Task: estimate the rev-vdW-DF2 result for the band of the O-H stretch of weakly hydrogen-bonded OH bonded to Si (the lower in wavenumber of 2 such; one mode per cell) at the reacting site after the step O-H* + HfCp2Me2 → O-Hf(C5H5)2Me* + CH4 on low-cristobalite SiO2(101) (single-silanol coverage: 4.9 nm⁻²) (1.6 nm² surface cell) (remark: the product may have lower forms).
Answer: mean length of the stretching bonds 0.980 Å

Task: estimate the DFT-PBEsol result for the band of the antisymmetric Si-N stretch of NH2 bonded to two Si (one mode per cell) at the reacting site after the step N-MoCl4* + NH3 → N-MoCl3(NH2)* + HCl (earlier: MoCl5 binds at N-H and loses Cl as HCl; one surface proton had also moved) on (0001)-oriented β-Si3N4 with 6.0 NH2 and 6.0 NH surface species per nm² (1.5 nm² surface cell) (remark: the product may have lower forms).
Answer: mean length of the stretching bonds 1.817 Å

Task: estimate the r2SCAN+rVV10 result for the band of the antisymmetric Hf-O stretch of O bonded to two Hf (one mode per cell) at the reacting site before the step (O)2HfCl2* + H2O → (O)2HfCl(OH)* + HCl (earlier: HfCl4 binds at O-H and loses Cl as HCl, then the grafted group loses Cl as HCl to another O-H) on hydroxylated m-HfO2(-111) surface (OH coverage: 2.3 nm⁻² terminal, 2.3 nm⁻² bridging) (1.3 nm² surface cell).
Answer: mean length of the stretching bonds 1.920 Å and Cartesian force constant between the bond's two atoms (along the bond) 21.0 eV/Å²

Task: estimate the DFT-PBEsol result for the band of the antisymmetric Si-H stretch of SiH3 bonded to Si (one mode per cell) at the reacting site after the step Si2H6(g) → Si2H5* + H* (at two bonded surface atoms (bare Si and bare Ge)) on otherwise H-covered Si(110) (1.3 nm² cell) (remark: the product may have lower forms).
Answer: mean length of the stretching bonds 1.498 Å